Hf3Pt12Sn (space group P4/mmm)
functional: r²SCAN
calculated E$_{gap}$: 0.00 eV

Al$_2$Li$_2$SeS$_3$ (space group C2)
functional: r2SCAN shifted to the HSE06 gap
589 nm refractive index along an indicatrix axis inclined at 29° to a: 2.11
index of refraction for b-polarized light (589 nm): 2.12
refractive index (589 nm, 57° from c): 2.14

V$_6$SrO$_{11}$ (space group P2$_1$/m)
functional: r2SCAN+U
V$_{zz}$ at the Sr nucleus: -6.00 ×10²¹ V/m²
η$_Q$(Sr): 0.10
abs(C$_Q$) for Sr: 44.3 MHz
highest NQR transition frequency for Sr: 7.37 MHz

Ba2Pt4AgSb3 (space group P-4m2)
functional: r²SCAN
450 nm reflectance: 42 %
550 nm reflectance: 51 %
633 nm reflectance: 50 %
650 nm reflectance: 49 %

SnTlCsSe$_3$ (space group C2/m)
functional: r2SCAN + SOC
energy separation of the spin-split valence bands: 0.00 meV
valence-band spin-splitting coefficient α: 0.00 eV Å
conduction-band spin splitting: 0.00 meV
spin-splitting parameter α of the conduction band: 0.00 eV Å

InBa$_2$Ge$_3$ (space group Cm)
functional: r²SCAN
optical dielectric constant (real part, 633 nm): 9.1
optical dielectric constant (imaginary part, 633 nm): 14

Sn$_4$AgPd (space group P4/mmm)
functional: r²SCAN
shear modulus: 11.8 GPa
tensile modulus: 33.6 GPa
Poisson's coefficient ν: 0.42
density: 7.92 g/cc
K: 73.1 GPa
Ranganathan–Ostoja-Starzewski anisotropy index: 0.23

KHClF (space group Ima2)
functional: r²SCAN
calculated E$_{gap}$: 5.80 eV

SnWTi$_2$ (space group P4/mmm)
functional: r²SCAN
Bader partial charge averaged over Ti sites: 1.13 e
Bader partial charge averaged over W sites: -1.21 e
Bader partial charge averaged over Sn sites: -1.06 e

AgZr$_3$N (space group Pm$\bar{3}$m)
functional: r²SCAN
ω$_p$: 4.04 eV
rms band velocity at the Fermi level: 4.67 ×10⁵ m/s
electrical resistivity times electron MFP: 14.3 ×10⁻¹⁶ Ω m²

Mo$_4$FeSr$_5$O$_{15}$ (space group P1)
functional: r2SCAN+U
conduction-band effective mass at 7° from the c axis: 1.3 m_0
electron m* at 8° relative to [1$\bar{1}$0]: 2.7 m_0

NiTi$_2$P$_5$ (space group Pnma)
functional: r²SCAN
volume per atom: 14.3 Å^3/atom